Simulation summary

Within PBEsol (partly with r2SCAN force constants) + T-matrix and Boltzmann transport, Cl on C's site in 4H-SiC in P63mc (4H polytype, hexagonal (h) C site, charge +3, no free-carrier scattering, 1e20 defects/cm³, averaged over directions) (remark: the same calculation in r2SCAN missed its lab check on dopants that give free carriers; from a small supercell, whose images affect the defect strongly) is found to have a lattice thermal conductivity at 300 K with defect scattering from the mass difference only of 318 W m⁻¹ K⁻¹.